Formula  Symmetry  Functional  Result
Fe2NiRh  Pmmm  r2SCAN meta-GGA  saturation magnetization 1.87 T; spin polarization of the density of states at the Fermi level -71 %
trigonal Ag₂CuBr₃  No. 156  HSE06 hybrid DFT  calculated energy band gap 1.96 eV